DFT results

Li$_{2}$Ti$_{3}$ReSi$_{3}$ (space group Amm2, #38)
functional: r2SCAN meta-GGA
net magnetization: 0.00 μB per atom

WC-type RuB
functional: r2SCAN meta-GGA
atomic volume: 10.1 A^3/atom

LiTlTe$_{2}$ (space group I$\bar{4}$2d, #122)
functional: r2SCAN meta-GGA
ε$_{inf}$: 8.71

rhombohedral LaOF
functional: DFT (PBEsol)
net magnetization: 0.00 μB per atom

vacancy-ordered double perovskite Rb$_{2}$HfCl$_{6}$
functional: r²SCAN+rVV10
density: 3.70 g/cc
energy relative to the most stable decomposition products: -108 meV atom⁻¹
atomisation energy per atom: 4.16 eV per atom

Y2TiSiO7 (space group P21)
functional: r2SCAN meta-GGA
atomic volume: 13.7 A^3/atom

Pd2ICl3 (space group P1)
functional: r²SCAN+rVV10
highest hole effective mass in any crystal direction: 3.49 m_e
separation ΔE between the top valence band and the next lower band at the hole band edge: 0.71 eV
smallest splitting between the lowest and next conduction bands near the conduction band minimum: 0.17 eV
minimum VB1–VB2 splitting over states near the VBM: 0.60 eV
heaviest directional mass among electrons and holes: 3.49 m_e
larger of the electron and hole density-of-states effective masses: 1.48 m_e

PoO2 (space group Pbcn)
functional: r2SCAN meta-GGA
density: 8.54 g/cc
energy relative to the most stable decomposition products: 11 meV atom⁻¹
atomisation energy per atom: 3.69 eV per atom
measured: PoO2 (Fm-3m): density 8.9 g/cm³